{"compound": "CsHgAlF6", "space_group": "P312", "method": "r2SCAN meta-GGA", "electron effective mass [m0]": 0.86}
{"compound": "Au3Al", "space_group": "Immm", "method": "DFT (PBEsol)", "remark": "doubtful: two programs disagree under PBEsol", "index of refraction n for 193 nm light": 1.383}
{"compound": "ScGa2AlN4", "space_group": "I-4", "method": "SevenNet-l3i5 (machine-learned potential)", "isotropic shear modulus μ (Hill approximation) [GPa]": 72.39, "Hill Young's modulus EH [GPa]": 188.8, "c11 [GPa]": 219.5, "c12 [GPa]": 129.9, "c13 [GPa]": 133.6, "c33 [GPa]": 213.9}
{"compound": "Cu2VTe3Se", "space_group": "Cm", "method": "HSE06+D3(BJ)", "remark": "doubtful: it includes the strain energy of another functional's geometry", "ΔHf [eV atom⁻¹]": -0.14}